Simulation summary

We ran r2SCAN meta-GGA on Ba2Au3Sb (space group Fmmm) and found that its imaginary dielectric function ε_2 (interband only) at 3 eV is 7.3 and its imaginary dielectric function ε_2 (interband only) at 5 eV is 7.2.

When tetragonal Ti4BTe2 (space group I4/m, No. 87) is calculated with r2SCAN meta-GGA, the N_3d(E_F) of Ti in states/(eV·Ti atom) is 0.46, the N_2p(E_F) of B in states/(eV·B atom) is 0.041, the N_5s(E_F) of Te in states/(eV·Te atom) is 0.004 and the N_5p(E_F) of Te in states/(eV·Te atom) is 0.039.

We ran r2SCAN meta-GGA on Np2O5 (space group C2/c) and found that its conduction-band effective mass along b is 3.1 m0 and its electron effective mass along the c axis is 3.4 m0.

When orthorhombic Ca3In2O6 (space group Pmc21, No. 26) is calculated with r2SCAN + spin-orbit coupling, the valence-band spin splitting is 0.00 meV and the spin-splitting energy ΔE (CB) is 0.00 meV.